At the PBEsol level, the band of the antisymmetric deformation of CH3 bonded to N (12 modes per cell) at the reacting site after the step N-H* + Hf(NMe2)4 → N-Hf(NMe2)3* + HNMe2 on a-Si3N4 with NH2 and NH surface densities of 4.3 and 4.3 nm⁻² (1.2 nm² surface cell) (remark: not checked against measurements; one small patch, and a learned potential made the glass; the product may have lower forms; rough, from few k-points) shows an infrared intensity (per cell, summed over both in-plane directions) of 87 km/mol.
According to r2SCAN, an O vacancy with added H near the interface of SiO2 on the polar faces of 4H-SiC (2.6 Å deep in amorphous SiO2 measured from interface 1, SiO2 on the (0001) Si face of 4H-SiC) (remark: one site in one model; the passivant doesn't stay bonded at the defect; not checked against measurements) has a binding energy (positive if bound) relative to a free H atom (charge 0 before and after) of 2.47 eV, a binding energy (positive if bound) relative to a free H atom (Fermi level at the VBM of 4H-SiC) of 2.87 eV, a binding energy (positive if bound) relative to a free H atom (Fermi level at mid-gap of 4H-SiC) of 2.47 eV and a binding energy (positive if bound) relative to a free H atom (Fermi level at the CBM of 4H-SiC) of 2.95 eV.
According to transition-state theory on RPBE//r2SCAN+rVV10, the etch step Cl2(g) → Cl (on a further Br) + Cl (on a further Ge), with the surface's Ge-Br parted, which frees BrCl (the first reaction of Cl2 near the Ge-Ge back bond of (*Ge)3GeBr) on Ge(111), with one Br on each top Ge atom (1.25 nm² cell) (remark: r2SCAN+rVV10 missed its lab check on barriers; another bond may react more easily) has a log10 of the rate of crossing the barrier in s⁻¹ (from the gas at 1 Torr, per free site, 25 °C) of -38.5, a log10 of the rate of crossing the barrier in s⁻¹ (from the gas at 1 Torr, per free site, 250 °C) of -20.7 and a log10 of the rate of crossing the barrier in s⁻¹ (from the gas at 1 Torr, per free site, 600 °C) of -11.1.
According to HSE06, the vacancy–Si complex (VGa–SiAs) in zinc-blende gallium arsenide (space group F-43m) (net spin moment: 0 μB for charge 0, 1 μB for charge -1) (remark: it has rearranged away from the named sites; the same atoms are lower as another defect; one charge is never the lowest (negative U); one vibration describes it poorly; such values missed their lab check) has an effective phonon energy (charge 0, along the 0/-1 configuration coordinate) of 21 meV, a Huang Rhys factor (charge -1, from the geometry of charge 0) of 29 and an effective phonon energy (charge -1, along the 0/-1 configuration coordinate) of 19 meV.